DFT results

At the r2SCAN+rVV10 level, the (001) surface of Tb2FeRuSi2 (space group P-4m2) shows a specific surface energy of 0.98 J/m2.
At the r2SCAN meta-GGA level, a (411)-oriented surface of Cs2(NO2)(NO3) (space group Ima2) shows a specific surface energy of 0.15 J/m2.
According to r2SCAN meta-GGA, a (111)-oriented surface of Ti-In-Bi compound Ti6InBi (space group Pm-3) has a specific surface energy of 1.69 J/m2.
According to r2SCAN+rVV10, the (103) surface of AgZnGaS3 (space group I-42d) has a specific surface energy of 0.64 J/m2.
At the r2SCAN+rVV10 level, a (103)-oriented surface of cadmium tin selenide (Cd2SnSe4) (space group I-4) (remark: may be polar) shows a specific surface energy of 0.63 J/m2.
According to r2SCAN meta-GGA, the t-zirconia(001) surface has a specific surface energy of 1.39 J/m2. When ZrO2 (tetragonal, P42/nmc) is measured, the mean surface energy is 0.9 J/m² (powder, nanostructure, surface enthalpy, nanocrystalline, area from XRD crystallite size, oxide melt solution calorimetry).
At the r2SCAN meta-GGA level, a (001)-oriented surface of neodymium copper oxide (Nd4Cu2O7) (space group C2/m) shows a specific surface energy of 0.94 J/m2.
According to r2SCAN meta-GGA, a (103)-oriented surface of tin germanide (SnGe3) (space group P-4m2) has a specific surface energy of 0.87 J/m2.
According to r2SCAN+rVV10, the Zn5Te4Se(110) surface (space group Imm2) has a specific surface energy of 0.61 J/m2.
At the r2SCAN+rVV10 level, a (10-11)-oriented surface of Yb-In compound YbIn2 (space group P63/mmc) shows a specific surface energy of 1.11 J/m2.
According to r2SCAN meta-GGA, the (010) surface of BaRh2Ge4S6 (space group Pbca) has a specific surface energy of 0.71 J/m2.
At the r2SCAN+rVV10 level, the (111) surface of C2H4O2SeS (space group Pc) shows a specific surface energy of 0.18 J/m2.